Computed values

formula	symmetry	system	method	result
AlSiAsS	P3m1	at 300 K	r²SCAN+rVV10	cutoff frequency for 50% of the phonon heat transport 71 cm^-1; cutoff frequency for 90% of the phonon heat transport 135 cm^-1
orthorhombic lanthanum molybdenum oxide (LaMoO$_{4}$)	Cmcm, no. 63	absolute temperature 300 K	r²SCAN+U	median mean free path Λ of thermal energy carriers 31 nm; median heat-carrier speed 2.9 km/s; median heat-carrier lifetime 9.8 ps
CsHS2O7	P-1	-	DFT (r2SCAN)	heat of formation -1.5 eV/atom
hexagonal gold rhodium oxide (AuRhO$_{2}$)	P6$_{3}$/mmc, no. 194	-	DFT (r2SCAN)	average Au vibrational frequency ω$_{av}$ 101 cm^-1; average Rh vibrational frequency ω$_{av}$ 262 cm^-1; average O vibrational frequency ω$_{av}$ 525 cm^-1